First-principles data

According to optB88-vdW//rev-vdW-DF2, the reaction TaCp(CO)* → Ta(Cp)* + CO* on N-terminated ε-TaN(10-11) (remark: the same calculation in rev-vdW-DF2 missed its lab check; an earlier saddle may be higher) has an energy barrier for the surface reaction from the adsorbed initial state of 1.36 eV.
According to RPBE//rev-vdW-DF2, the dissociation step *COH → *OH + *C on the (110) facet of W has an energy barrier for the surface reaction from the adsorbed initial state of 0.83 eV.
According to r²SCAN+rVV10//rev-vdW-DF2, the reaction cyclo[C(CH2CH3)CH2CH2CH2CHCH]* → cyclo[C(CH2CH3)CH2CH2CHCHCH]* + H* on Ru(0001) (remark: the same calculation in rev-vdW-DF2 missed its lab check) has an energy barrier for the surface reaction from the adsorbed initial state of 0.58 eV.
According to rev-vdW-DF2, the reaction Ti(Cp)* → Ti(cyclo[CCHCHCHCH])* + H* on Si-terminated C49-TiSi2(021) (axes a < c < b) (remark: this method missed its lab check) has an energy barrier for the surface reaction from the adsorbed initial state of 2.03 eV.
At the rev-vdW-DF2 level, *CH3N(C)CH2CH2NC → *CH3N(C)CH2CHNC + *H on the Al/Co-terminated CoAl(110) facet (remark: this method missed its lab check) shows an energy barrier for the surface reaction from the adsorbed initial state of 1.34 eV.
According to rev-vdW-DF2, SiBr3I(a) → SiBr2I(a) + Br(a) on the Si-terminated (110) face of Mo3Si (remark: this method missed its lab check; DFT didn't follow the whole path) has an energy barrier for the surface reaction from the adsorbed initial state of 0.02 eV and an apparent activation barrier, referenced to the gas-phase reactant of -0.88 eV.
According to rev-vdW-DF2, the reaction (Cp)* → cyclo[CCHCHCHCH]* + H* on Si-terminated tetragonal MoSi2(112) (remark: this method missed its lab check; the surface itself rearranges) has an energy barrier for the surface reaction from the adsorbed initial state of 1.48 eV.
According to RPBE//rev-vdW-DF2, SiH3N(CH3)2* dissociation into N(CH3)2* + SiH3* on the silicon-terminated (210) surface of TiSi (b < c < a setting) has an energy barrier for the surface reaction from the adsorbed initial state of 0.58 eV and an apparent activation barrier, referenced to the gas-phase reactant of 0.16 eV.